diamond cubic Si in Fd-3m, Al on Si's site next to a vacancy of Si, charge -2, spin 1/2, about C2h symmetry, nucleus: Si with 3 Si at 2.35 to 2.41 Å and 1 Al at 2.70 Å, 3.62 Å from the atom with the most spin, mean of 2 alike by HSE06 (remark: rough, as it's sensitive to the k-mesh; the isotropic part lacks core polarization) => isotropic part of the ²⁹Si hyperfine tensor 22.7 MHz, anisotropic ²⁹Si hyperfine constant b (A∥ = a + 2b) 0.52 MHz
α-quartz SiO2 in P3221, C on Si's site next to a vacancy of O, charge -1, spin 1/2, about C1 symmetry, nucleus: Si with 4 O at 1.60 to 1.64 Å, 2.78 Å from the atom with the most spin by DD-PBE0 on HSE06 geometries (remark: the isotropic part lacks core polarization) => isotropic part of the ²⁹Si hyperfine tensor -54.0 MHz, anisotropic ²⁹Si hyperfine constant b (A∥ = a + 2b) -3.45 MHz
4H-carborundum in #186, V(C)-O(C), 4H polytype, charge +1, spin 1/2, on the hexagonal site of C and the quasi-cubic site of C, about Cs symmetry, nucleus: Si with 2 C at 2.02 to 2.03 Å and 3 Si at 2.35 to 2.63 Å, 2.62 Å from the atom with the most spin by DD-PBE0 on HSE06 geometries (remark: the isotropic part lacks core polarization) => isotropic part of the ²⁹Si hyperfine tensor 79.2 MHz, anisotropic ²⁹Si hyperfine constant b (A∥ = a + 2b) -7.92 MHz
beta-trisilicon tetranitride, C(N)-B(Si), charge +1, spin 1/2, on the N site with 3 Si at a mean 1.73 Å, about C1 symmetry, nucleus: Si with 3 N at 1.71 to 1.73 Å and 1 C at 1.88 Å, 1.88 Å from the atom with the most spin by r2SCAN on HSE06 geometries (remark: the isotropic part lacks core polarization) => isotropic part of the ²⁹Si hyperfine tensor 28.7 MHz, anisotropic ²⁹Si hyperfine constant b (A∥ = a + 2b) -1.85 MHz
disilicon dinitride oxide in #36, V(N) center, charge 0, spin 1/2, about C1 symmetry, nucleus: Si with 1 O at 1.63 Å and 2 N at 1.72 to 1.75 Å, 3.22 Å from the atom with the most spin by DD-PBE0 on HSE06 geometries (remark: a lower, rearranged state exists; the state is in doubt; the isotropic part lacks core polarization) => isotropic part of the ²⁹Si hyperfine tensor -353 MHz, anisotropic ²⁹Si hyperfine constant b (A∥ = a + 2b) -21.1 MHz